DFT results

Crystal  Space group  Case  Functional  Surface formation energy [J/m2]
ordered Hf1.5Zr0.5Rh  P4/mmm  (110) facet, d_slab = 9.2 Å  PET-OMAD-S (machine-learned potential)  1.57